The point defect F_C in 4H-SiC (4H phase, F displaced from the C h site on relaxation, -1 charge state, 1×10²⁰ defects per cm³, without scattering by free carriers, isotropic average) was studied in r²SCAN + T-matrix and Boltzmann transport (remark: this method missed its lab check on dopants that give free carriers; the defect's scattering is probably a little low), where its lattice thermal conductivity κL at 300 K including only the force-constant perturbation of the defect equals 173 W/m-K.
Within PBEsol (partly with r²SCAN force constants) + T-matrix and Boltzmann transport, Pt on Al's site in wurtzite AlN (P63mc) (neutral, 3 unpaired electrons, 1e20 defects/cm³, averaged over directions) (remark: the same calculation in r2SCAN missed its lab check; leaves out scattering by the defect's spin or reorientation) is found to have a phonon thermal conductivity kph at 300 K for a Casimir length of 20 nm of 28.4 W/m-K, a phonon thermal conductivity kph at 300 K for a Casimir length of 100 nm of 59.5 W/m-K and a phonon thermal conductivity kph at 300 K for a Casimir length of 1000 nm of 90.7 W/m-K.